RPBE on r2SCAN geometries predicts that the recoil ejection of Br from the surface of initially bare Si(100), with buckled dimers (p(2×2)), then modified (added Br: 5.1 per nm²) (kick along the outward normal to the Br atom, which has 1 Br-Si bond to the surface and is outermost, 1.18 nm² cell at 0 K) (remark: the same calculation in r2SCAN missed its lab check on differences between elements' cohesive energies) has an E<sub>removal</sub> (neutral Br to infinite separation, unrelaxed) of 3.17 eV. r2SCAN+rVV10 on rev-vdW-DF2 geometries gives an ordered monolayer of the phosphonic acid C12H27O3P (R-PO(OH)2 → RPO3H* + H*, R = dodecyl, H* on a surface anion) on unfunctionalized MgO(100) (packing density 3.79 molecules/nm², 1 per supercell) (remark: not checked against measurements) a ΔE<sub>rxn</sub> per molecule (vs uncoated surface + gas, negative if favourable) of -3.42 eV.